Relaxed structures from a DFT study of the aqueous cleavage of the Ti-N bond of Ti(OOH)(OH)2-NHTi(OH)3 (a cluster model of titanium nitride in peroxide) by HF2⁻; 3 further explicit waters

They can include metastable forms and fragments. Learned potentials proposed many of the starting structures.

An intermediate (2 F, 14 H, 1 N, 10 O and 2 Ti atoms, charge -1, singlet), relaxed in B3LYP-D4 in a continuum of water:
29
pbc="F F F"
O 0.026 0.306 -2.185
O -0.854 0.01 -1.083
Ti -0.918 -1.855 -0.35
O 0.24 -2.271 -1.71
O -2.186 -0.899 1.075
N 0.523 -1.222 1.097
Ti 0.876 0.855 1.18
O 0.438 2.866 0.457
O -0.884 1.05 2.006
O 1.978 1.11 2.387
F -0.812 -3.54 0.431
F -2.578 -2.261 -1.107
O 3.026 -1.774 -1.081
O 1.932 0.686 -0.48
O -1.876 2.457 -0.784
H 2.72 -0.864 -0.846
H 0.381 -1.498 -2.302
H 1.388 -1.723 0.872
H 0.244 -1.568 2.019
H 1.069 3.208 -0.196
H -0.903 1.162 2.968
H 2.635 1.339 -0.618
H -1.768 -0.073 1.522
H -3.064 -0.651 0.748
H 2.186 -2.216 -1.309
H -0.452 2.849 -0.005
H 0.868 0.55 -1.679
H -1.626 1.497 -0.877
H -2.608 2.469 -0.149

An intermediate (2 F, 14 H, 1 N, 10 O and 2 Ti atoms, charge -1, singlet), relaxed in B3LYP-D4 in a continuum of water:
29
pbc="F F F"
O 1.072 0.877 1.104
O 2.443 0.996 0.635
Ti 2.154 -0.846 0.42
O 1.325 1.871 -2.507
O 3.593 -1.516 -0.472
N 0.548 -2.15 0.651
Ti -1.444 -1.394 0.911
O -2.332 -2.788 1.097
O 1.197 -0.567 -1.413
O -1.304 -0.83 -0.948
F 2.685 -1.346 2.103
F -0.087 2.407 -0.378
O -3.093 0.032 0.944
O -2.665 2.211 -0.478
O -0.952 -0.776 2.641
H 0.531 1.497 0.441
H 2.184 2.314 -2.432
H 0.537 -2.773 -0.164
H 0.766 -2.745 1.455
H 1.363 0.302 -1.873
H 0.182 -0.658 -1.336
H -1.848 -1.273 -1.614
H 0.792 2.2 -1.735
H -3.394 0.293 1.829
H -2.953 0.884 0.429
H -3.038 3.016 -0.09
H -1.674 2.331 -0.447
H -0.299 -0.059 2.664
H 3.71 -1.508 -1.435

The products' complex (2 F, 14 H, 1 N, 10 O and 2 Ti atoms, charge -1, singlet), relaxed in B3LYP-D4 in a continuum of water:
29
pbc="F F F"
O 0.56 -0.28 -3.624
O 1.042 -0.72 -2.328
Ti 0.246 -2.398 -1.585
O 1.585 -1.943 -0.081
O -1.182 -2.023 -0.785
N 0.563 1.55 3.23
Ti 0.361 1.723 1.037
O -1.463 2.269 1.269
O 1.767 0.322 0.901
O 1.222 3.131 0.882
F 0.734 -4.178 -1.319
F -0.295 -2.735 -3.365
O -0.09 1.291 -0.995
O -2.528 0.242 -1.51
O -0.901 -0.488 1.496
H -2.152 -0.638 -1.258
H 1.665 -0.963 0.336
H 0.146 2.341 3.726
H -1.038 1.045 -1.163
H -1.622 3.224 1.294
H 2.668 0.654 0.782
H 0.096 0.704 3.568
H 2.486 -2.289 -0.179
H 0.433 0.559 -1.43
H 1.54 1.49 3.527
H -3.189 0.439 -0.829
H 0.137 -1.095 -3.97
H -0.993 -1.054 0.693
H -1.801 -0.179 1.68

The reactants' complex (2 F, 14 H, 1 N, 10 O and 2 Ti atoms, charge -1, singlet), relaxed in B3LYP-D4 in a continuum of water:
29
pbc="F F F"
O -1.617 1.028 2.06
O -0.823 0.562 3.19
Ti -0.876 -0.983 2.095
O 0.145 -2.078 3.123
O -1.194 -1.772 0.172
N 0.786 -0.226 0.969
Ti 0.769 1.42 -0.349
O 2.583 1.838 -0.299
O 0.048 2.476 0.734
O 0.527 2.467 -2.219
F 0.654 -2.6 -1.057
F -0.399 0.673 -3.664
O -2.564 -1.637 2.454
O -1.08 0.589 -1.181
O 1.568 -0.333 -2.052
H -0.99 1.672 1.568
H 1.227 -1.021 0.496
H 0.174 1.843 -2.948
H 1.452 0.054 1.698
H 2.896 2.528 0.306
H -0.349 -2.197 -0.406
H 1.351 2.858 -2.549
H -1.957 -2.362 0.076
H -3.329 -1.717 1.865
H 1.048 -1.917 3.437
H -1.287 -0.298 -0.805
H -1.001 0.483 -2.171
H 1.265 -1.223 -1.737
H 0.975 -0.127 -2.808

The reactants' complex (2 F, 14 H, 1 N, 10 O and 2 Ti atoms, charge -1, singlet), relaxed in B3LYP-D4 in a continuum of water:
29
pbc="F F F"
O -2.137 0.828 1.224
O -1.746 0.581 2.607
Ti -1.308 -1.036 1.742
O -0.59 -1.931 3.161
O 2.059 -0.231 -1.316
N 0.61 -0.262 1.162
Ti 1.116 1.303 -0.2
O 2.387 1.998 0.585
O -0.376 2.386 0.395
O 1.302 2.343 -2.057
F 1.131 -2.56 -0.963
F 2.132 0.714 -3.669
O -2.951 -1.882 1.673
O -1.032 -1.915 -0.156
O -0.812 0.425 -1.659
H -1.426 1.524 0.879
H 1.19 -1.077 0.937
H 1.649 1.733 -2.828
H 0.987 0.073 2.055
H -0.188 3.089 1.035
H 2.137 -0.006 -2.296
H 1.901 3.104 -2.01
H 1.712 -1.174 -1.234
H -3.503 -2.137 0.919
H 0.158 -1.651 3.711
H -0.075 -2.236 -0.513
H -1.683 -2.584 -0.416
H -1.065 -0.423 -1.237
H -1.578 1.003 -1.533
